DFT results

| compound | space group | method | remark | Hf2AlN–Hf2AlC mixing energy (R-3m endmembers as reference) [meV/atom] |
|---|---|---|---|---|
| Hf6Al3CN2 | C2/m | GGA-PBEsol | doubtful | -20.48 |